Simulation summary

| Formula | Space group | expt. | Functional | Calculated band gap [eV] |
|---|---|---|---|---|
| Na2AgHgF7 | Imma | - | hybrid DFT (HSE06) | 2.3 |
| SrMgZnN2 | P3m1 | - | DD-RSH-CAM with spin-orbit coupling | 2.6 |
| rhombohedral MgCuI₃ | R-3m | - | hybrid DFT (HSE06) | 3.1 |
| Gd2Ir5Be2Sn | P4/mbm | - | DFT (r2SCAN) | 0.0 |
| CsBrO4 | I41/amd | - | DD-r2SCANH with spin-orbit coupling | 8.5 |
| tetragonal chromium disilicide | I4/mmm | CrSi2 (P6222): band gap = 0.3 eV (300 K) | DFT (r2SCAN) | 0.0 |
| monoclinic (C₂H₃N)₂(Br₂) | C2/m | - | DD-RSH-CAM with spin-orbit coupling | 6.2 |
| orthorhombic MgK₂S₂ | Ibam | - | hybrid DFT (HSE06) | 3.9 |